{"formula": "CoAl(110) on rhombohedral perovskite-structured LaAlO3(11−20)", "xc": "r2SCAN+rVV10", "remark": "this method failed a lab check: a work of adhesion's change between two substrates", "work of separation [J/m²]": 1.41, "work of adhesion (at most twice the metal's surface energy) [J/m²]": 1.41, "contact angle [degrees]": 118}
{"formula": "I41/a SrWO4(001) on P-4m2 AlInP2(001) [zincblende (100)]", "xc": "r2SCAN+rVV10", "work of separation [J/m²]": 0.84, "shortest distance across [Å]": 2.34, "interface dipole [eV]": -0.65}
{"formula": "CuAu(101) on rock salt-structured KCl(001)", "xc": "r2SCAN+rVV10", "spacing [Å]": 2.79}
{"formula": "BaCu2O2(100)/GdScO3(110)", "xc": "r2SCAN+rVV10", "work of separation [J/m²]": 1.63, "shortest distance across [Å]": 1.87, "interface dipole [eV]": -1.82}
{"formula": "I-42d AgGaTe2(101) on I4/m CsAgO(110)", "xc": "r2SCAN+rVV10", "work of separation [J/m²]": 0.34, "shortest distance across [Å]": 2.29, "interface dipole [eV]": 2.12}
{"formula": "crystalline AlW/a-HfO2 interface, with 4.5 O/nm² at the interface", "xc": "DFT (r2SCAN)", "remark": "a learned potential made the glass", "work function of the parted electrode [eV]": 4.993, "unrelaxed work of separation [J/m²]": 3.173}
{"formula": "Ti(0001) on lithium metasilicate-structured Li2SiO3(100)", "xc": "r2SCAN+rVV10", "spacing [Å]": 2.18}
{"formula": "NbH2/Si(100) Schottky contact", "xc": "r2SCAN with HSE06 band edges", "remark": "this method failed its lab check", "electron barrier [eV]": 0.37, "hole barrier [eV]": 0.75}
{"formula": "In0.6875Ga0.3125P/In0.625Al0.375As heterojunction on a (001) InP substrate", "xc": "HSE06 with spin–orbit coupling", "electron barrier from the first layer into the second [eV]": -0.028, "hole barrier from the first layer into the second [eV]": -0.153, "theoretical first layer's gap [eV]": 1.329, "theoretical second layer's gap [eV]": 1.149}
{"formula": "crystalline Ta3ScC4/a-Al2O3 interface, with 2 O/nm² at the interface", "xc": "r2SCAN with HSE06 band edges", "remark": "a learned potential made the glass; doubtful", "hole barrier [eV]": 2.85}
{"formula": "CuAl2(110)/SrBi2O4(100) contact", "xc": "r2SCAN+rVV10 with HSE06 band edges", "remark": "this method failed a lab check: a barrier's change between two metals on one substrate", "electron barrier [eV]": 0.89, "hole barrier [eV]": 2.64}
{"formula": "Al0.6875Ga0.3125As0.5P0.5/In0.125Al0.875As heterojunction on a (001) GaAs substrate", "xc": "HSE06 with spin–orbit coupling", "electron barrier from the first layer into the second [eV]": 0.105, "hole barrier from the first layer into the second [eV]": -0.124, "theoretical first layer's gap [eV]": 1.887, "theoretical second layer's gap [eV]": 1.869}
{"formula": "TeO3(01-12)/Ca2Sn(100)", "xc": "r2SCAN+rVV10", "work of separation [J/m²]": 7.03, "shortest distance across [Å]": 2.17, "interface dipole [eV]": 5.36}
{"formula": "1T'-MoTe2(001)/K2Se3(100) contact", "xc": "r2SCAN+rVV10 with HSE06 band edges", "remark": "this method failed a lab check: a barrier's change between two metals on one substrate", "electron barrier [eV]": 0.64, "hole barrier [eV]": 0.84}
{"formula": "SnS2(0001)/InAs(100)", "xc": "r2SCAN+rVV10", "work of separation [J/m²]": 0.28, "shortest distance across [Å]": 2.90, "interface dipole [eV]": 0.45}
{"formula": "TaC(100)/CaSc2O4(001) contact", "xc": "r2SCAN+rVV10 with HSE06 band edges", "remark": "this method failed a lab check: a barrier's change between two metals on one substrate", "electron barrier [eV]": 1.34, "hole barrier [eV]": 3.86}
{"formula": "MgAu/GaAs(100) Schottky contact", "xc": "DFT (r2SCAN)", "interface energy [J/m²]": 0.78}
{"formula": "Al(110)/InP(110)", "xc": "r2SCAN+rVV10", "remark": "this method failed a lab check: work of separation", "work of separation [J/m²]": 1.03}
{"formula": "P63/mmc Ru(0001) on I-42d ZnSnAs2(110)", "xc": "r2SCAN+rVV10", "remark": "this method failed a lab check: work of separation", "work of separation [J/m²]": 2.73}
{"formula": "HfO2(011) (Pbca)/Au(111)", "xc": "r2SCAN+rVV10", "remark": "an idealized interface; this method failed its lab check", "inverse interface capacitance with relaxed ions [m²/F]": 1.1, "added equivalent oxide thickness with relaxed ions [Å]": 0.4}
{"formula": "LiBr(110)/RuSb2(110)", "xc": "r2SCAN+rVV10", "work of separation [J/m²]": 0.34, "shortest distance across [Å]": 2.90, "interface dipole [eV]": -0.19}
{"formula": "LaZn5(10-10)/WN(10-10)", "xc": "r2SCAN+rVV10", "work of separation [J/m²]": 2.25, "shortest distance across [Å]": 2.10, "contact potential [eV]": -1.91}
{"formula": "YGa on GaN(0001)", "xc": "DFT (r2SCAN)", "interface energy [J/m²]": 0.71}
{"formula": "IrO2(100)/Y3TaO7(100)", "xc": "r2SCAN+rVV10", "remark": "this method failed a lab check: work of separation", "work of separation [J/m²]": 1.29}